First-principles data

| Crystal | Space group | Method | Net magnetic moment [μB/atom] |
|---|---|---|---|
| monoclinic TaTi₂VO₈ | Cm | LDA+U | 0.2 |